- AgAuIn2Te8 in P-1: MACE-MPA-0 (machine-learned potential) (remark: doubtful: the cell and its end members may not have kept one structure) alloy formation enthalpy from the C2/m parent compounds AuInTe4 and AgInTe4 0.943 meV per atom